Simulation summary

The 36 Zn atoms in amorphous indium gallium zinc oxide with an atomic ratio of In:Ga:Zn = 5:1:6 (undefected host, quenched structure no. 6) was studied in r2SCAN (remark: not checked against measurements; a learned potential made the glass), where its standard deviation over atoms of the initial-state Zn 1s shift equals 0.19 eV, its lowest initial-state Zn 1s binding-energy shift (relative to their mean) equals -0.49 eV and its highest initial-state Zn 1s binding-energy shift (relative to their mean) equals 0.45 eV.